Computed values

Crystal & Space group & Method & Density of states N(E) averaged over approximately E$_F$ ± 0.4 eV [states/eV per atom] \\
\hline
Cu$_2$PbSe$_4$Zn & Fmm2 & DFT (PBEsol) & 0.373 \\